Calculated properties

| Crystal | Symmetry | Method | Density of states within about 0.4 eV of the Fermi level [states/eV per atom] |
|---|---|---|---|
| Cu9 In2 Ti1 | R-3m | HISS | 0.331 |